DFT results

Task: estimate the ωB97M-V//ωB97X-D3(BJ) result for the gas-phase dissociative electron attachment e⁻ + SiI(NMe2) → Si(NMe2) + I⁻ (remark: not checked against measurements).
Answer: thermochemical reaction threshold ΔE(0 K) 0.09 eV